Simulation summary

Compound, Symmetry, Case, Method, Result
FePd1−xNix (x = 0.25), "P4/mmm, #123", configurationally random alloy, DFT-r2SCAN, average first-neighbour Fe–Pd interatomic distance 2.66 angstrom; average first-neighbour Fe–Ni interatomic distance 2.60 angstrom; mean separation between nearest-neighbor palladium atoms 2.69 angstrom; average first-neighbour Pd–Ni interatomic distance 2.63 angstrom; mean separation between nearest-neighbor nickel atoms 2.58 angstrom
Au3In0.75Sc0.25, "Pmmn, #59", configurationally random alloy, DFT-r2SCAN, average first-neighbour Au–In interatomic distance 2.96 angstrom; average first-neighbour Au–Sc interatomic distance 2.93 angstrom
PbxCr1−xS (x = 0.938), "Fm-3m, #225", configurationally random alloy, r2SCAN+rVV10, average first-neighbour Pb–S interatomic distance 2.97 angstrom; average first-neighbour Cr–S interatomic distance 2.69 angstrom
CdGexSi1−xP2 (x = 0.625), "I-42d, #122", configurationally random alloy, DFT-r2SCAN, average first-neighbour Ge–P interatomic distance 2.33 angstrom; average first-neighbour Si–P interatomic distance 2.26 angstrom